PbZnSn2Cl8 (P-1) by r2SCAN shifted to the HSE06 gap with spin–orbit coupling -> onset of direct absorption at 1 per μm 3.32 eV, calculated onset above band gap 0.08 eV, onset of direct absorption at 10 per μm 3.50 eV, direct absorption at 589 nm 0.00 per μm, efficiency of an ideal solar cell 0.5 μm thick by direct absorption 2.0 %
HgInNa (No. 187) by DFT (r2SCAN) -> field gradient Vzz (Na) 0.14 ×10²¹ V/m², field gradient's asymmetry (Na) 0.00, quadrupole coupling size (Na) 0.364 MHz, highest NQR line (Na) 0.182 MHz, field gradient Vzz (In) 8.78 ×10²¹ V/m², field gradient's asymmetry (In) 0.00
1T'-tantalum ditelluride by r2SCAN+rVV10 -> mean interband ε2 from 800 to 2500 nm 18
BiO₄Rb₂Tl (No. 82) by DFT (r2SCAN) -> volume 22 Å³/atom
KAgSeCl6 (P312) by r2SCAN+rVV10 shifted to the HSE06 gap -> refractive index at long wavelengths 2.03, electronic permittivity 4.10, refractive index at 589 nm 2.14, birefringence at long wavelengths 0.076, birefringence at 589 nm 0.113, Abbe number 11
AgLaO₈Se₂ (No. 2) by DFT (r2SCAN) -> electrons per atom (filled shells, Ag 4d) 9.9, band centre from the valence band top (filled shells, Ag 4d) -0.73 eV, electrons per atom (filled shells, La 5d) 1.0, band centre from the valence band top (filled shells, La 5d) -4.23 eV, electrons per atom (filled shells, La 4f) 0.2, band centre from the valence band top (filled shells, La 4f) -3.06 eV
AgBr₆IRb (No. 44) by hybrid DFT (HSE06) -> calculated least direct gap 1.28 eV
Al₃Bi₃Y₁₀ (No. 189) by DFT (r2SCAN) -> electrons per atom (filled shells, Bi 6p) 3.7, band centre from the Fermi level (filled shells, Bi 6p) -3.07 eV
C6H6Br3N (P21/m) by r2SCAN+rVV10 -> mean Bader charge (C) 0.04 e, mean Bader charge (H) 0.29 e, mean Bader charge (N) -1.18 e, mean Bader charge (Br) -0.28 e
Au₂Sr₃Zn₄ (No. 12) by DFT (r2SCAN) -> mean Bader basin volume (Sr) 20.1 Å³, mean Bader basin volume (Au) 33.9 Å³, mean Bader basin volume (Zn) 24.3 Å³
O₁₂Pr₅Ru₂ (No. 12) by DFT (r2SCAN) -> largest spin moment within a sphere without 4f moments 1.34 μB
zinc aluminum selenide (No. 111) by DFT (r2SCAN) -> distance to the next valence band 0.00 eV